Simulation summary

Crystal  Case  Method  Remark  Diffuse scattering fraction 1 - p (0 for specular scattering)  (ρ_film − ρ_0)·t/2 for a thick film with two identical surfaces, averaged over current directions [μΩ cm nm]  one surface's contribution to (ρ − ρ_0)d in a thick film with current along [100] [μΩ cm nm]  one surface's contribution to (ρ − ρ_0)d in a thick film with current along [010] [μΩ cm nm]
C54 TiSi2(001) under a thin melt-quenched Ru layer  layer of 30 atoms per nm², mean of 2 samples, 157 Å² surface cell, with a the shortest axis and c the longest  r2SCAN + Boltzmann transport  this method missed its lab check on pure metals; a learned potential made the layer; the bare face reconstructs in this cell; so thin a layer can crystallize, which makes the result depend on the cell  0.623  10.23  10.92  9.53